With PET-OMat-S (machine-learned potential), we obtain for ZrTiCoGe (Pmc21) (remark: doubtful: the cell and its end members may not have kept one structure) an enthalpy of mixing ΔH$_{mix}$ from the Pmc21 end members Zr$_2$CoGe and Ti$_2$CoGe of 21.08 meV/atom.
With r²SCAN, we obtain for neutral interstitial hydrogen in WB$_4$ (P6$_3$/mmc, no. 194) (periodic cell with 40 atoms) a largest atomic shift in the host crystal of 0.037 Å.
Calculations on a neutral iridium interstitial in Y$_3$IrPdAgIn$_3$ (P3, no. 143) (27-atom simulation cell, with respect to the elemental phases) with r²SCAN yield an energy of formation of 1.4 eV.
With HSE, we obtain for Rb$_2$CoF$_4$ (I4/mmm, no. 139) a magnetic moment of 0.4 μB/atom.
With r²SCAN+rVV10, we obtain for Sr$_3$Pt (P6$_3$22, no. 182) a formation energy per atom of -0.5 eV atom⁻¹.
With r²SCAN, we obtain for Cu$_4$InSb (F$\bar{4}$3m, no. 216) an average volume per atom of 15 Å³ per atom.
Calculations on Zr$_2$TiCo$_2$Si$_3$ (Cmc2$_1$, no. 36) with GGA-PBEsol yield a formation energy per atom of -0.9 eV atom⁻¹.
Calculations on Rb$_2$OsF$_6$ (Fm$\bar{3}$m, no. 225) with r²SCAN+D3(BJ)-ATM yield a formation energy per atom of -2.5 eV atom⁻¹.
With GGA-PBEsol, we obtain for ZrTiMo2C4 (C2/m) (remark: without LO-TO splitting) an ω$_{max}$(Γ) of 720 cm-1.
With LDA, we obtain for AgAuHg$_2$S$_2$ (P$\bar{1}$, no. 2) (remark: doubtful: it relaxed to a cell whose proportions differ from the given one's by over 8%) a modulus of rigidity (Hill average) of 8.64 GPa, a Young's modulus E in the Hill approximation of 24.40 GPa, a Poisson's ratio (Hill) of 0.413, an aggregate compressional wave velocity V$_P$ of 2.377 km s⁻¹, a S-wave velocity of the polycrystalline material of 0.917 km s⁻¹ and a Debye temperature derived from elastic moduli of 112.7 K.
With GGA-PBEsol, we obtain for Ca$_6$Mg$_3$Cu$_{10}$Au$_2$Ga$_9$ (C222, no. 21) (dopants on nearby sites) a D(E) averaged from about 0.4 eV below to about 0.4 eV above E$_F$ of 0.461 states/eV per atom and a pair binding energy (negative = bound) of 0.010 eV.
Calculations on Ba$_3$SrPt$_8$Ge$_2$Sb$_6$ (Fmm2, no. 42) with r²SCAN yield an average volume per atom of 23 Å³ per atom.
Calculations on a neutral molybdenum vacancy (site 1 of 2) in Mo$_3$VTe$_8$ (P$\bar{6}$m2, no. 187) (periodic cell with 36 atoms) with rVV10 (remark: doubtful: the moment doesn't fit the electron count, so bands are partly filled on this k-mesh) yield a net spin magnetisation per cell of 2.558 Bohr magnetons and a maximum spin magnetic moment on a single atom of 1.012 Bohr magnetons.
Calculations on a neutral nitrogen vacancy in Ti$_3$TaN (Pm$\bar{3}$m, no. 221) (40-atom simulation cell, with respect to the elemental phases) with WC (remark: doubtful: it includes the strain energy of another functional's geometry) yield an energy of formation of 4.9 eV.
With HISS, we obtain for a (001) slab of ZrAg$_4$ (Immm, no. 71) (14.5 Å thick film) a WF of 3.4 eV.
Calculations on B1 SrS with PBEsol+D3 yield a calculated widest band gap in the vicinity of the Fermi level of 2.483 eV and a calculated energy separation between the highest filled and lowest empty states of 2.483 eV. In experiments on it, the band gap is 4.1 eV (298 K).